Computed values

With vdW-DF-cx, we obtain for Zr4ZnCdO (space group P-1) (remark: doubtful: it includes the strain energy of another functional's geometry) a formation energy referenced to the C2/m phases of Zr4Zn2O and Zr4Cd2O of 17.66 meV per atom.